Simulation summary

| compound | space group | system | method | remark | result |
|---|---|---|---|---|---|
| 4H-SnS2 | - | Mo_Sn, site fraction 1/8 | MGGAC | - | total spin magnetic moment of the cell 2.033 μ_B; maximum local spin moment 1.626 μ_B |
| Mg6TiO8 | Fm-3m | - | DFT (LDA) | doubtful: it includes the strain energy of another functional's geometry | formation energy from the elements -2.95 eV/atom |
| KAt | Fm-3m | - | DFT-PBEsol | - | formation energy from the elements -1.43 eV/atom |
| ZrTiTe3 | P2_1/m | - | DFT-r2SCAN | - | formation energy from the elements -0.96 eV/atom |
| Sc2Pd2Pb | P4/mbm | In_Pb, site fraction 1/6 | DFT-r2SCAN | - | lattice parameter along the a axis 7.629 Å; c 3.335 Å; mean dopant-site bond length (CN = 14) 3.187 Å; ΔV_atom/V_atom -0.488 % |
| Pt3Sn2 | Pnma | - | DFT-r2SCAN | - | volume 18.7 A^3/atom |
| SrMg11Ni | C2/m | V_Ni^{0}, 52-atom simulation cell, with respect to the elemental phases | DFT (LDA) | doubtful: it includes the strain energy of another functional's geometry | ΔE_f 0.66 eV |
| Rb2CoNi2S4 | Fmmm | H_i^{0}, 36-atom simulation cell, with respect to the elemental phases | r2SCAN+rVV10 | doubtful: it includes the strain energy of another functional's geometry | ΔE_f 0.27 eV |
| Ni6ZnSn | P-6m2 | Ag substituting for Ni (site 2 of 2), 1 in 18 | DFT-PBEsol | doubtful | spin polarization near the Fermi level -10.70 %; total spin magnetic moment of the cell 1.627 μ_B |
| Y2ScZr3N6 | C2/m | V_N^{0} (site 2 of 2), 36 atoms per supercell | r2SCAN+D3(BJ) | - | mean density of states in a window of roughly ±0.4 eV centred on E_F 0.237 states/eV per atom |
| V4Al5 | I4/mmm | - | PET-OMat-S (machine-learned potential) | - | bulk modulus B 130 GPa |
| LaAg2Al2 | I4/mmm | - | DFT-r2SCAN | - | mean density of states in a window of roughly ±0.4 eV centred on E_F 0.580 states/eV per atom |
| Rh2AgSn4 | R-3m | (10-11) facet, 3.6-Å-thick slab | DFT-r2SCAN | - | nearest-neighbor distance averaged over all atoms 2.592 Å; slab thickness between the outermost nuclei 1.890 Å; shortest interatomic distance 2.542 Å |
| VFe4AlSi2 | R-3m | (11-20) surface, 3.9 Å film | WC | doubtful | magnetization M 0.57 μB per atom |
| In6Al7 | R-3m | (10-11) surface, 14.3 Å film | mBEEF | - | mean density of states in a window of roughly ±0.2 eV centred on E_F 0.450 states/eV per atom |
| Ra2ZrO4 | I4/mmm | - | PET-MAD-S 1.6 (machine-learned potential) | - | isotropic shear modulus μ (Hill approximation) 47.16 GPa; modulus of elasticity (Hill average) 121.0 GPa; elastic tensor component C11 187.1 GPa; elastic tensor component C12 49.52 GPa; elastic tensor component C13 54.01 GPa; elastic tensor component C33 148.0 GPa |